Formula, Symmetry, Theory, Result
C12H24N6O6S4, P-1, r2SCAN+rVV10, electron effective mass at 15° from the normal to the ac plane 1.7 m_0; electron mass 8° off the a-axis 8.9 m_0
Sr5Ag4Zn, P4/mmm, r2SCAN meta-GGA, hyperbolic bandwidth 0.00 eV; average interband ε₂ between 800 and 2500 nm 9.0
TaPt3Zn2, P4/mmm, r2SCAN meta-GGA, L* 82; color coordinate a* 1; CIE 1976 b* coordinate 5; chroma in the CIE L*a*b* colour space 5
Mg3V2Si4O14, C2/c, r2SCAN+U, hole effective density of states (Nv) at room temperature 4.1e+20 cm⁻³; ΔE to next VB (same spin) 0.14 eV; energy offset to the valence-band maximum of the other spin channel 2.46 eV
CaLaIr4, F-43m, r2SCAN meta-GGA, ε_1 at 633 nm -13; Im(ε) at 633 nm 34
Li4Hf3S8, R-3m, r2SCAN meta-GGA, "calculated smallest direct band-gap energy E_g,dir 1.63 eV; calculated E_g^SOC 1.58 eV"
Ni5AlSi, P4/mmm, r2SCAN meta-GGA, C_abs/V of a small sphere in water (400–700 nm) 20 μm²/μm³; C_abs/V of a small sphere in water (700–1350 nm) 3.1 μm²/μm³
Rb8In11, R-3c, r2SCAN meta-GGA, In–In nearest-neighbor distance 2.98 Å; shortest Rb–In bond length 3.76 Å
Y2Ni2Si2C, C2/m, r2SCAN meta-GGA, calculated E_gap 0.0 eV
CaYNi2As2, P-3m1, r2SCAN meta-GGA, product of resistivity and electron mean free path along the least favourable axis 807 ×10⁻¹⁶ Ω m²
CuMg5O6, C2/m, r2SCAN meta-GGA, ΔE to next VB (same spin) 0.51 eV
Pt3Ag2, P-3m1, r2SCAN meta-GGA, imaginary part of the interband dielectric function at 3 eV 10; imaginary part of the interband dielectric function at 5 eV 5.3
Fe11Ti5O24, P1, HSE06 hybrid DFT, calculated E_gap 1.5 eV
Sr4TeSe3, P2/c, r2SCAN+rVV10, elastic stiffness constant C11 79.6 GPa; elastic stiffness constant C12 21.8 GPa; elastic stiffness constant C13 29.6 GPa; elastic stiffness constant C22 79.3 GPa; elastic stiffness constant C23 29.8 GPa; elastic stiffness constant C33 71.6 GPa
CuMgIn4S8, R3m, r2SCAN meta-GGA, net magnetic moment μ 0.1 Bohr magnetons per atom
kappa-Hf9W4Ni, -, r2SCAN meta-GGA, N_5d(E_F) of Hf in states/(eV·Hf atom) 0.75; N_5d(E_F) of W in states/(eV·W atom) 0.72; N_3d(E_F) of Ni in states/(eV·Ni atom) 0.41
Ba2InBiSb, P21/m, r2SCAN+rVV10, "ħω_p (intraband, unscreened) 2.55 eV; lowest principal unscreened plasma frequency 0.65 eV; ħω of the lowest plasmon 9.96 eV; solar absorptance α_s (opaque) 59 %; light transmittance τ_v of a 10 nm layer 35 %; hyperbolic bandwidth 0.87 eV"
KBaScCl6, P-31c, r2SCAN+rVV10, ΔH_f -2.6 eV per atom
Cu2Fe3Ti(PO4)6, P1, r2SCAN+U, mean atomic volume 12 A^3/atom
Cs2RbIF6, P-1, HSE06 hybrid DFT, "calculated smallest direct band-gap energy E_g,dir 5.00 eV; calculated E_g^SOC 4.76 eV; calculated minimum direct band gap with spin-orbit coupling 4.91 eV"
MgZrTeO6, P-31c, r2SCAN meta-GGA, K/μ 2.03; longitudinal sound velocity 6.21 km/s; transverse wave speed c_T 3.38 km/s; average elastic wave velocity v_m 3.77 km/s; Θ_D 491 K; minimum lattice thermal conductivity 1.4 W/mK
KAlGe3O8, Cm, r2SCAN + spin-orbit coupling, spin splitting ΔE_VB 0.00 meV; spin splitting of the conduction band 0.00 meV
C10H15NO3, P21, HSE06 hybrid DFT, calculated E_gap 6.2 eV
monoclinic Ba2CoSi2O7, -, r2SCAN+U, elastic stiffness constant C44 27.7 GPa; elastic stiffness constant C55 36.9 GPa; elastic stiffness constant C66 29.5 GPa; elastic stiffness constant C15 -19.8 GPa; elastic stiffness constant C25 4.0 GPa; elastic stiffness constant C35 -16.0 GPa
AgAuF4, Immm, r2SCAN+rVV10 shifted to the HSE06 gap, index of refraction along a at a wavelength of 589 nm 1.68; refractive index for 589 nm light polarised parallel to the b-axis 1.93; n_c(589 nm) 1.78
C22H14Cl2O, Pc, r2SCAN+rVV10, ΔH_f 0.0 eV per atom
FeCr(PO4)2, R3, r2SCAN+U, "n-type DOS effective mass 8.8 m_0; effective density of states for electrons at room temperature 6.6e+20 cm⁻³; energy distance to the next-lowest conduction band with the same spin orientation 0.00 eV; exchange splitting between the conduction band minima of the two spin channels 0.07 eV; m*_DOS,h 18 m_0; hole effective density of states (Nv) at room temperature 2e+21 cm⁻³"
Ta4SnB3, P63/mmc, r2SCAN meta-GGA, B 2p electron count per atom (filled states) 2.5; DOS-weighted average of E − E_F over occupied B 2p states -3.39 eV
Ti2NbCu, P4/mmm, r2SCAN meta-GGA, "ħω_p (intraband, unscreened) 4.02 eV; lowest principal unscreened plasma frequency 3.55 eV; ħω of the lowest plasmon 12.72 eV; plasmonic FOM (−Re ε/Im ε) at 633 nm 0.17; solar absorptance α_s (opaque) 36 %; light transmittance τ_v of a 10 nm layer 21 %"
CaCoRuP2, I-4m2, r2SCAN meta-GGA, product of resistivity and electron mean free path along the least favourable axis 16.0 ×10⁻¹⁶ Ω m²
K6YbBr8, Fm-3m, r2SCAN+rVV10, "Br 4p electron count per atom (filled states) 5.7; bromine 4p band centre (filled states only, valence band top at zero) -5.14 eV"
KRh2SbAs, I4mm, r2SCAN meta-GGA, average interband ε₂ between 800 and 2500 nm 9.5